- the bcc Mo(110) / 4 atomic planes of W2N (fcc metal with ordered N in half of its octahedral holes)(001) / bcc Mo(110) junction, listed from the bottom up, matched at 8:3:8 surface cells, strained by up to 2.6%, each crystal's close-packed rows turned from the last one's by 8° then 8°: DFT-PBEsol (remark: the same calculation in r2SCAN missed its lab check; an idealized interface; a layer is distorted or partly rebuilt; a lower structure may exist) work of adhesion (between the lower Mo and the W2N) 5.00 J/m²
- B20 CoSi(001) / 4 atomic planes of bcc Ta(110) / B20 CoSi(001) junction, written from the bottom layer up, lattice-matched with 5:12:5 surface cells, strains up to 3.2%, close-packed rows misoriented by 8° at the lower interface and 8° at the upper: DFT-PBEsol (remark: the same calculation in r2SCAN missed its lab check; an idealized interface) work of adhesion (between the lower CoSi and the Ta) 4.17 J/m²
- C54 TiSi2(001) / 7 atomic planes of N-terminated rock-salt TaN(111) / C54 TiSi2(001) junction, bottom/middle/top, coincidence cell of 3:7:3 surface cells, strained by ≤ 0.4%, close-packed rows at 18° (middle vs bottom) and 18° (top vs middle), c > b > a: DFT-PBEsol (remark: the same calculation in r2SCAN missed its lab check; an idealized interface; a layer is distorted or partly rebuilt; counted to the lower form of the bare face) work of adhesion (between the lower TiSi2 and the TaN) 2.36 J/m², work of adhesion (between the TaN and the upper TiSi2) 2.37 J/m²
- 7 atomic planes of B1 TaN(111), N-terminated, between MnP-type NiSi(010) electrodes, written from the bottom layer up, lattice-matched with 3:10:3 surface cells, strains up to 2.3%, close-packed rows misoriented by 7° at the lower interface and 7° at the upper: DFT-r2SCAN (remark: this method missed its lab check; an idealized interface; a layer is distorted or partly rebuilt; counted to the lower form of the bare face) work of adhesion (between the lower NiSi and the TaN) 1.49 J/m²